a 3-layer stack of α-In2Se3-type In2S3 (fourfold side up) in AcBbA BaCcB CbAaC stacking (stacking listed bottom to top, anions in uppercase) was studied in DFT-LDA (remark: not checked against measurements; rough, as the gap is nearly or fully closed), where its valence band maximum relative to the vacuum above equals -4.250 eV and its conduction band minimum relative to the vacuum above equals -4.293 eV.